First-principles data

compound  space group  case  theory  result
orthorhombic ordered VOCl₀.₅Br₀.₅  Pmm2, orthorhombic  atomically thin sheet, number of layers: 1  PBE+D3(BJ)  ⟨d_NN⟩ 2.109 Å; distance between the outermost atomic planes 5.332 Å; unit cell dimension a 3.369 Å; lattice parameter b 3.741 Å
(112̄0)-oriented rhombohedral ordered Ga₀.₅Al₀.₅N surface  R3m, rhombohedral  t_film = 7.8 Å  r²SCAN  ⟨d_NN⟩ 1.854 Å; vertical distance between the film's topmost and bottommost nuclei 6.384 Å; minimum atomic pair distance r_min 1.785 Å
monoclinic BiSbSc₂Se₄Te₂  Cm, monoclinic  atomically thin sheet, number of layers: 1  PBE+D3(BJ)  ⟨d_NN⟩ 2.800 Å; distance between the outermost atomic planes 6.743 Å; unit cell dimension a 4.024 Å; lattice parameter b 6.968 Å
(101̄0)-oriented 2H-gallium antimonide surface  -  t_film = 7.6 Å  r²SCAN  ⟨d_NN⟩ 2.614 Å; vertical distance between the film's topmost and bottommost nuclei 5.584 Å; minimum atomic pair distance r_min 2.579 Å
(112̄0)-oriented trigonal AlAsIn₂Sb₂ surface  P3m1, trigonal  t_film = 6.6 Å  PBEsol  ⟨d_NN⟩ 2.655 Å; vertical distance between the film's topmost and bottommost nuclei 5.222 Å; minimum atomic pair distance r_min 2.619 Å
(100)-oriented orthorhombic CoFe₃ surface  Pmma, orthorhombic  t_film = 7.9 Å  PBEsol  ⟨d_NN⟩ 2.406 Å; vertical distance between the film's topmost and bottommost nuclei 5.989 Å; minimum atomic pair distance r_min 2.360 Å
(0001)-oriented trigonal Cu₂P₂Zr surface  P3̄m1, trigonal  t_film = 18.3 Å  PBEsol  ⟨d_NN⟩ 2.328 Å; vertical distance between the film's topmost and bottommost nuclei 15.86 Å; minimum atomic pair distance r_min 2.190 Å
InGaAs2  R3m  (11-20) surface, 6.3 Å film  PBE  ⟨d_NN⟩ 2.546 Å; vertical distance between the film's topmost and bottommost nuclei 4.935 Å; minimum atomic pair distance r_min 2.455 Å